Simulation summary

TiMoS5 (space group Pmn21)
functional: PBE
calculated band gap: 0.00 eV

CsTlAs2F12 (space group P-1), (001) plane strained biaxially by -2.4%
functional: PBEsol
energy relative to the unstrained cell: 1.407 meV/atom
mean in-plane stress, positive in tension: -0.609 GPa